First-principles data

Within DFT (PBE), Al1 N4 Sc2 Y1 (space group Pmmm, no. 47) is found to have an E_form of -1.81 eV per atom. A sheet of S1 Se1 Ta1 (space group P21/m, no. 11) (3 layers thick) was studied in r²SCAN+D3(BJ), where its work function Φ equals 4.98 eV. A sheet of tungsten trisulfide (WS3) (space group P4/ncc, no. 130) (3 layers thick) was studied in hybrid DFT (HSE06), where its theoretical E_gap equals 1.58 eV. Ge3C (space group P-4m2) was studied in DFT (PBEsol), where its DOS within ~0.4 eV of EF equals 0.110 states/eV per atom. Within HSE06@PBE, a Te atom occupying a Br lattice site in Br1 P1 Si1 (space group Ima2, no. 46) (site fraction 1/10) is found to have a theoretical width of the largest electronic gap close to EF of 0.868 eV, a theoretical gap between the highest occupied and lowest unoccupied levels of 0.868 eV, a total spin moment per cell of 1 Bohr magnetons and a largest local magnetic moment (spin contribution) of 0.176 Bohr magnetons. Within PET-OMat-S (machine-learned potential), Pb2 S1 Se1(110) surface (space group P4/mmm, no. 123) (8.9 Å thin film) is found to have a surface energy of 0.21 J/m^2. Al1 In2 P3(010) surface (space group Imm2, no. 44) (12.2 Å thin film) was studied in HSE06@PBE, where its theoretical E_gap equals 1.93 eV. A sheet of Bi5 Pb3 Sb1 Te12 was studied in DFT (PBEsol), where its ionisation energy equals 5.33 eV. A (100) film of Hf2Pd (about 8 Å thick) was studied in DFT (PBE), where its DOS within ~0.2 eV of EF equals 0.770 states/eV per atom. Within DFT (LDA), Ge1 Si3(110) surface (space group Pmma, no. 51) (d_slab = 6.9 Å, hydrogen termination) is found to have an electron affinity χ of 3.74 eV. A Ti atom occupying a Ta lattice site in WC-type tantalum carbide (site fraction 1/18) was studied in MACE-MPA-0 (machine-learned potential), where its substitution energy E_sub equals -0.01 eV. C15 ZrMo2 (space group Fd-3m, no. 227) was studied in r²SCAN+rVV10, where its DOS within ~0.4 eV of EF equals 0.560 states/eV per atom. Cd1 Mg4 S5 (space group R3m, no. 160) was studied in DFT (PBE), where its a-axis length equals 4.062 Å and its c equals 49.72 Å. A Ge atom occupying an As lattice site (site 1 of 2) in beta-Pd2As (11.1% Ge doping) was studied in DFT (r2SCAN), where its a-axis length equals 6.682 Å, its c equals 3.632 Å, its mean dopant–neighbour distance over the 9 closest atoms equals 2.615 Å and its atomic volume change ΔΩ/Ω0 equals -0.405 %. A Cl atom occupying a S lattice site (3-fold site) in C2 Ge3 S2 (space group P3, no. 143) (site fraction 1/8) was studied in DFT (r2SCAN), where its a-axis length equals 9.867 Å, its c equals 3.305 Å, its mean dopant–neighbour distance over the 3 closest atoms equals 2.583 Å and its atomic volume change ΔΩ/Ω0 equals 2.054 %. Within DFT (LDA), a (110) film of Cu (about 10 Å thick, with Rh for the outermost Cu) is found to have a DOS within ~0.2 eV of EF of 0.890 states/eV per atom.